Nb₃S₄ (No. 176) was studied in r2SCAN meta-GGA, where its RMS Fermi velocity vF,rms equals 2.04 10⁵ m/s, its ωp (E ∥ a) equals 0.86 eV, its plasma energy along the b direction equals 0.86 eV and its intraband plasma frequency for c-axis polarisation equals 2.73 eV.

CuSrP (No. 194) was studied in r2SCAN meta-GGA, where its RMS Fermi velocity vF,rms equals 2.69 10⁵ m/s, its ωp (E ∥ a) equals 0.80 eV, its plasma energy along the b direction equals 0.80 eV and its intraband plasma frequency for c-axis polarisation equals 0.36 eV.

SnNi₂Sc₂ (No. 127) was studied in r2SCAN meta-GGA, where its RMS Fermi velocity vF,rms equals 4.18 10⁵ m/s.

AlZr₂Si₂ (No. 127) was studied in r2SCAN meta-GGA, where its RMS Fermi velocity vF,rms equals 3.58 10⁵ m/s, its ωp (E ∥ a) equals 4.00 eV, its plasma energy along the b direction equals 4.00 eV and its intraband plasma frequency for c-axis polarisation equals 3.28 eV.

Within r2SCAN meta-GGA, Pt₃Li₂Ge (No. 166) is found to have an RMS Fermi velocity vF,rms of 6.46 10⁵ m/s, an ωp (E ∥ a) of 4.10 eV, a plasma energy along the b direction of 4.10 eV and an intraband plasma frequency for c-axis polarisation of 4.17 eV.

Within r2SCAN meta-GGA, GaHfCu₂ (No. 194) is found to have an RMS Fermi velocity vF,rms of 4.91 10⁵ m/s, an ωp (E ∥ a) of 4.11 eV, a plasma energy along the b direction of 4.11 eV and an intraband plasma frequency for c-axis polarisation of 3.76 eV.

InBa₅I₄ (No. 87) was studied in r2SCAN meta-GGA, where its RMS Fermi velocity vF,rms equals 4.10 10⁵ m/s, its ωp (E ∥ a) equals 1.63 eV, its plasma energy along the b direction equals 1.63 eV and its intraband plasma frequency for c-axis polarisation equals 2.08 eV.

Within r2SCAN meta-GGA, HgAgSc₂ (No. 225) is found to have an RMS Fermi velocity vF,rms of 4.80 10⁵ m/s, an ωp (E ∥ a) of 4.57 eV, a plasma energy along the b direction of 4.57 eV and an intraband plasma frequency for c-axis polarisation of 4.57 eV.

Within r2SCAN meta-GGA, AlZnAg₂ (No. 25) is found to have an RMS Fermi velocity vF,rms of 11.78 10⁵ m/s, an ωp (E ∥ a) of 7.52 eV, a plasma energy along the b direction of 8.40 eV and an intraband plasma frequency for c-axis polarisation of 7.19 eV.

Mg2PtSi2 (C2/m) was studied in r2SCAN meta-GGA, where its RMS Fermi velocity vF,rms equals 7.37 10⁵ m/s, its ωp (E ∥ a) equals 3.60 eV, its plasma energy along the b direction equals 5.65 eV and its intraband plasma frequency for c-axis polarisation equals 3.52 eV.

PdZrSi (No. 62) was studied in r2SCAN meta-GGA, where its RMS Fermi velocity vF,rms equals 3.37 10⁵ m/s, its ωp (E ∥ a) equals 0.98 eV, its plasma energy along the b direction equals 1.24 eV and its intraband plasma frequency for c-axis polarisation equals 0.95 eV.

Within r2SCAN meta-GGA, V₃Ti₄ (No. 166) is found to have an RMS Fermi velocity vF,rms of 2.13 10⁵ m/s, an ωp (E ∥ a) of 2.83 eV, a plasma energy along the b direction of 2.83 eV and an intraband plasma frequency for c-axis polarisation of 2.40 eV.